H-covered Si(001)-2×1, with its top three layers of Ge, reaction H* + H* → H2(g) (recombinative desorption) at neighbouring atoms of two dimers in one row (Ge-H and Ge-H), cell cross-section 2.36 nm² parallel to the surface; r2SCAN+rVV10 (remark: this method missed its lab check on barriers; no saddle was found); activation energy Ea: 1.69 eV
surface reaction CCO_ads → C2_ads + O_ads on single-crystal Ir(211); harmonic transition-state theory on r2SCAN+rVV10//rev-vdW-DF2 (remark: the same calculation in rev-vdW-DF2 missed its lab check on barriers); log₁₀ of the forward rate constant kf (s⁻¹) at 200 °C: -5.3; log₁₀ of the forward rate constant kf (s⁻¹) at 300 °C: -2.2; log₁₀ of the forward rate constant kf (s⁻¹) at 400 °C: 0.1; log10 of the site-normalized backward rate constant in s⁻¹ at unit coverages, 300 °C: -6.4
amorphous InGaZnO4 (cooled at 3 K/ps), O atom (bonded to 1 In, 1 Ga and 1 Zn at 1.83 to 2.10 Å), defect-free, quenched sample 4; r2SCAN with semicore states (remark: such values missed their lab check; a learned potential made the glass); NQCC C_Q for ¹⁷O: 3.48 MHz
TlCu4S3 in P4/mmm, r2SCAN structure; PBEsol; mean Fermi velocity vF: 2.90 ×10⁵ m/s
AlHI2* → AlHI* + I* on Al/Ir-terminated IrAl(110); harmonic transition-state theory on RPBE//rev-vdW-DF2 (remark: the barrier may be too low, as DFT didn't follow the whole path); log10 of the reaction probability per gas-surface collision at 300 °C: 0.0
HfO2:La,F (P21/c monoclinic) with 3.12% cation-site La and 1.56% anion-site F, unstressed, disorder represented by a single Hf31LaO63F quasirandom cell; LDA (remark: not checked against measurements); shortest edge length of the pseudo-cubic unit cell: 5.074 angstrom; intermediate axis length of the pseudocubic unit cell: 5.156 angstrom; pseudocubic long-axis length: 5.229 angstrom
dissociative attachment of a free electron to TeF4 (gas phase, products TeF3⁻ and F); CCSD(T)//ωB97X-D3(BJ) (remark: not checked against measurements); 0 K thermochemical threshold energy: 1.51 eV
InGaZnO4 (space group R3m) doped with 1.4×10²¹ cm⁻³ Zr on 11.1% of the Ga sites, crystalline, Ga and Zn in distinct layers, ordered neutral dopants, lattice constants fixed at pristine r2SCAN values, SOC neglected; LAK on r2SCAN geometries (remark: not checked against measurements); center of gravity of the zirconium d level in the conduction band referenced to the valence band maximum: 5.04 eV; E_min − E_VBM for the Zr d level in the conduction band: 4.79 eV; maximum energy of the Zr d band within the conduction band (VBM = 0): 5.31 eV; electron occupancy of the resonant Zr d level in the CB: 0.0 %; Zr contribution to the Zr d-derived level in the conduction band: 60 %